{"formula": "ZnAu2SiS4", "sg": "#31", "xc": "r2SCAN+D4", "remark": "doubtful: it includes the strain energy of another functional's geometry", "E_form [eV atom⁻¹]": -0.48}
{"formula": "GaZnAu2Ba", "sg": "#119", "xc": "TM", "E_form [eV atom⁻¹]": -0.44}